DFT results

Compound & Space group & Case & Theory & Remark & Result & experiment \\
\hline
Hf2CoPd3Ge3 & Amm2 & - & hybrid DFT (HSE06) & - & calculated band gap 0.0 eV & - \\
Sb₂STe₂ & #166 & - & hybrid DFT (HSE06) & - & calculated smallest direct gap 0.422 eV & - \\
VAg4 & C2/m & - & BLYP & doubtful: it includes the strain energy of another functional's geometry & energy of formation 0.3 eV per atom & - \\
Ce₂AgAuSn₂ & #156 & - & hybrid DFT (HSE06) & - & density of states within about 0.2 eV of the Fermi level 0.090 states/eV per atom; spin polarisation near the Fermi level 57.56 %; largest spin moment on one atom 0.993 μB & - \\
SrMg3PbN4 & P-1 & P1 order with 27% unlike pairs & PET-MAD-S 1.6+D3(BJ) (machine-learned potential) & - & shear modulus (Hill average) 52.94 GPa; Young's modulus (Hill average) 133.7 GPa; highest zone-centre vibration of the computed cell 650.8 cm⁻¹; Poisson's ratio (Hill average) 0.263; longitudinal speed of sound in a polycrystal 5.513 km/s; transverse speed of sound in a polycrystal 3.128 km/s & - \\
rhombohedral potassium niobate & - & +1% biaxial strain in the (10-10) plane & DFT (PBEsol) & - & calculated band gap 2.0 eV & - \\
C₄H₆O₂Te₂ & #2 & - & RS-DDH+SOC & - & calculated smallest direct gap 2.530 eV & - \\
RbKMg₂BiSb & #39 & - & DFT (r2SCAN) & - & volume 34 Å³ per atom & - \\
USn₃ & #123 & +1.5% biaxial strain in the (110) plane & DFT (PBEsol) & - & lattice constant a 4.574 Å; lattice constant c 4.610 Å; density 10.23 g/cm³; mean distance to the nearest neighbour 3.196 Å; shortest distance from Sn to its first shell of neighbours 3.196 Å; longest distance from Sn to its first shell of neighbours 3.272 Å & unstrained USn3 (L12, Pm-3m): density 9.95 g/cm³ \\
La₄AgPdSn₈ & #8 & - & DFT (r2SCAN) & - & volume 28 Å³ per atom & - \\
C14H24Pb2 & C2/m & - & HSE06+D3 & - & calculated smallest direct gap 5.522 eV & - \\
Ba₂Li₆In & #164 & +3% uniaxial strain along [0001], other dimensions held & r2SCAN+D3(BJ)-ATM & doubtful: the k-mesh, or the interpolation on it, may be too coarse & density of states within about 0.2 eV of the Fermi level 0.508 states/eV per atom & - \\
Ti₂WMoCo₈ & #156 & - & DFT (PBEsol) & - & lattice constant a 4.638 Å; lattice constant c 7.546 Å; density 10.01 g/cm³; mean distance to the nearest neighbour 2.422 Å; shortest distance from W to its first shell of neighbours 2.685 Å; longest distance from W to its first shell of neighbours 2.823 Å & - \\
NdCuPb & #194 & - & hybrid DFT (HSE06) & not the ground state & calculated band gap 0.0 eV & - \\
rock-salt niobium carbide & - & - & hybrid DFT (HSE06) & - & density of states within about 0.2 eV of the Fermi level 0.285 states/eV per atom; mean Fermi velocity 10.40 10⁵ m/s & - \\
Au2CdSiSe4 & Pmn21 & - & M05 & - & calculated band gap 2.7 eV & - \\